Calculations on Ge replacing Al ($\mathrm{Ge_{Al}}$) (site 3 of 4) in CdAl$_{4}$As$_{4}$S (R3m) (1 of 16 replaced) with r2SCAN yield a unit-cell parameter a of 4.038 angstrom, a c-axis lattice parameter of 49.69 angstrom, an average distance from the dopant site to its 4 nearest neighbors of 2.523 angstrom and a volume change per atom of 0.495 %.

With vdW-DF-C09, we obtain for LuB$_{2}$C(010) surface (Pbam) (film 13.5 angstroms in thickness) a density of states N(E) averaged over approximately E$_{F}$ ± 0.2 eV of 0.252 states/eV per atom.

Calculations on BaPtZn (P6$_{3}$/mmc) with LDA (remark: doubtful: it includes the strain energy of another functional's geometry) yield a formation energy from the elements of -0.6 eV/atom.

With r2SCAN, we obtain for BaAuSbTe$_{3}$(010) surface (P2$_{1}$/m) (film 6.7 angstroms in thickness) an electron affinity (EA) of 3.6 eV.

Calculations on the (001) surface of TiBi4 (C2/c) (4.5 Å film) with r2SCAN+SOC yield a density of states N(E) averaged over approximately E$_{F}$ ± 0.2 eV of 0.564 states/eV per atom.

Calculations on a neutral As vacancy ($\mathrm{V_{As}}$) in In$_{3}$GaP$_{3}$As (P3m1) (32-atom host supercell) with HSEsol (remark: doubtful) yield a total spin magnetic moment of the cell of 0.500 μB and a largest atomic spin magnetic moment of 0.063 μB.

Calculations on FrRb$_{2}$Br$_{3}$ (P$\bar{3}$m1) with r2SCAN yield a hole effective mass (harmonic mean over directions) of 1.722 m_e.

Calculations on the (10-10) surface of ScMnGe (P-62m) (16.9 Å film) with SevenNet-l3i5 (machine-learned potential) yield an E$_{surf}$ of 1.5 J/m^2.

With PBEsol, we obtain for Ti$_{3}$Fe$_{4}$Ga (P4/mmm) a density of states N(E) averaged over approximately E$_{F}$ ± 0.2 eV of 0.614 states/eV per atom, a G$_{VRH}$ of 102.0 GPa, a VRH Young's modulus of 263.3 GPa, a c$_{11}$ of 381.5 GPa, a c$_{12}$ of 125.5 GPa and a c$_{13}$ of 120.6 GPa.

With r2SCAN, we obtain for Zn$_{3}$Cd$_{3}$B$_{2}$P$_{2}$O$_{14}$ (P1) a calculated density of 4.830 g/cm³, a nearest-neighbor distance averaged over all atoms of 1.627 angstrom, a unit-cell parameter a of 4.969 angstrom, a cell length b of 8.226 angstrom, a c-axis lattice parameter of 8.387 angstrom and a Zn–neighbour distance averaged over the 4 closest atoms of 2.043 angstrom.

Calculations on ZrIrCoZn(110) surface (F$\bar{4}$3m) (film 10.8 angstroms in thickness) with PBEsol yield an E$_{vac}$ − E$_{F}$ of 4.4 eV.

Calculations on Ga replacing Al ($\mathrm{Ga_{Al}}$) (13-fold site) in Ti$_{6}$Pt$_{7}$Al$_{16}$ (Fm$\bar{3}$m) (1 of 16 replaced) with r2SCAN yield a density of states N(E) averaged over approximately E$_{F}$ ± 0.4 eV of 0.290 states/eV per atom.

With r2SCAN+SOC, we obtain for a neutral S antisite on the Se site ($\mathrm{S_{Se}}$) (site 2 of 7) in Ti$_{2}$Pt$_{2}$SSe$_{7}$ (P3m1) (36-atom supercell, elemental reference states) (remark: doubtful: it includes the strain energy of another functional's geometry) a formation energy E$_{f}$ of -0.3 eV.

Calculations on a two-dimensional structure of zinc perrhenate (P$\bar{3}$m1) (number of layers: 1) with r2SCAN+D3(BJ) yield a cleaving energy of 0.4 J/m^2.

With MACE-MPA-0 (machine-learned potential), we obtain for a neutral Ge antisite on the Ni site ($\mathrm{Ge_{Ni}}$) (site 4 of 4) in Ni$_{9}$Ge$_{2}$As (P4/mmm) (48-atom supercell, elemental reference states) a formation energy E$_{f}$ of 0.7 eV.

Calculations on a (010) film of ScZrZn2 (about 14 Å thick ({110} on the underlying cubic axes), with Lu for the outermost Sc) with SOGGA yield a density of states N(E) averaged over approximately E$_{F}$ ± 0.2 eV of 0.830 states/eV per atom.

With r2SCAN, we obtain for the (100) surface of B5As3Sb2 (C2) (15.7 Å film) a computed bandgap of 0.5 eV.

Calculations on Zn replacing Ti ($\mathrm{Zn_{Ti}}$) in CaTi$_{2}$O$_{4}$ (Cmcm) (1 of 12 replaced) with r2SCAN+SOC yield a density of states N(E) averaged over approximately E$_{F}$ ± 0.4 eV of 0.372 states/eV per atom.

Calculations on Co replacing Ni ($\mathrm{Co_{Ni}}$) (6-fold site) in La$_{3}$Ni$_{7}$Cu$_{2}$ (C2/m) (1 of 21 replaced) with PBEsol yield a density of states N(E) averaged over approximately E$_{F}$ ± 0.4 eV of 0.687 states/eV per atom.

With r2SCAN+D3(BJ), we obtain for Au$_{2}$BrI (P4$_{2}$cm) a V/N of 30 Å3/atom.

Calculations on K4AgAuBr10 (P4mm) with LAK yield a computed bandgap of 0.5 eV.

With PBEsol, we obtain for Ga$_{4}$Al$_{2}$PSb$_{5}$ (R3) a formation energy from the elements of -0.1 eV/atom.

With PBEsol, we obtain for Hf replacing Ti ($\mathrm{Hf_{Ti}}$) in Ti$_{4}$TaN$_{4}$ (I4/m) (1 of 16 replaced) a ΔE$_{sub}$ of 0.4 eV.

Calculations on MgLa$_{2}$MoO$_{6}$ (R$\bar{3}$) with HSE06 yield a largest atomic spin magnetic moment of 1.605 μB.

Calculations on Zr$_{8}$Si (I4/mmm) with PET-OMat-S (machine-learned potential) yield a bulk modulus K of 95 GPa.

In the lab, undoped NiMoO4 (C2/m) shows a band gap of 2.0 eV. Calculations on Pt replacing Ni ($\mathrm{Pt_{Ni}}$) (site 2 of 2) in alpha-nickel(II) molybdate (C2/m) (1 of 4 replaced) with r2SCAN+rVV10 yield a computed maximum gap around the Fermi energy of 1.355 eV and a computed energy of the lowest unoccupied state relative to the highest occupied state of 1.355 eV.

Calculations on the (11-20) surface of KCrS2 (P-3m1) (5.4 Å film) with mBEEF yield a largest atomic spin magnetic moment of 3.208 μB.

With PBEsol, we obtain for GeSiO$_{4}$(001) surface (P$\bar{4}$2$_{1}$m) (film 5.6 angstroms in thickness) an electron affinity (EA) of 5.1 eV.

Calculations on Hf$_{4}$NbC$_{5}$(100) surface (I4/m) (film 14.5 angstroms in thickness) with PBEsol yield an E$_{surf}$ of 2.7 J/m^2.

With HSE06, we obtain for a (110)-oriented slab of Ti$_{2}$VSn (around 12 Å in thickness, indices relative to the ordered structure's axes) a computed bandgap of 0.0 eV.

Calculations on Zn replacing In ($\mathrm{Zn_{In}}$) (site 1 of 7) in In$_{7}$P$_{4}$As$_{3}$ (R3m) (1 of 21 replaced) with r2SCAN yield a unit-cell parameter a of 4.219 angstrom, a c-axis lattice parameter of 72.33 angstrom, an average distance from the dopant site to its 4 nearest neighbors of 2.442 angstrom and a volume change per atom of -1.247 %.

Calculations on Ti replacing In ($\mathrm{Ti_{In}}$) in InAl$_{4}$BAs$_{6}$ (P3m1) (1 of 4 replaced) with HSE06 (remark: doubtful: the k-mesh, or the interpolation on it, may be too coarse) yield a total spin magnetic moment of the cell of 0.500 μB and a largest atomic spin magnetic moment of 0.533 μB.